| compound | space group | theory | elastic constant (C44) [GPa] | elastic constant (C55) [GPa] | elastic constant (C66) [GPa] | elastic constant (C15) [GPa] | elastic constant (C25) [GPa] | elastic constant (C35) [GPa] |
|---|---|---|---|---|---|---|---|---|
| Ge2Re | C2/m, No. 12 | DFT (r2SCAN) | 146 | 105 | 103 | 15.5 | 11.6 | -16.7 |